Calculated properties

We ran MACE-MPA-0+D3(BJ) (machine-learned potential) on monoclinic lanthanum pyrosilicate (No. 11) and found that its minimum optical phonon frequency ω_min at the Γ point (imaginary modes negative) is 55.55 cm^-1.
We ran PET-OMAD-S+D3(BJ) (machine-learned potential) on trigonal Al2AsSb (No. 156) and found that its minimum optical phonon frequency ω_min at the Γ point (imaginary modes negative) is 38.04 cm^-1.
When rutile SnO2 (P42/mnm) (+2% biaxial strain in the (001) plane) is calculated with rigid-ion Morse (force field), the minimum optical phonon frequency ω_min at the Γ point (imaginary modes negative) is 167.4 cm^-1.
When trigonal Cd4HgS5 (No. 156) is calculated with PET-OMAD-S (machine-learned potential), the minimum optical phonon frequency ω_min at the Γ point (imaginary modes negative) is 14.67 cm^-1.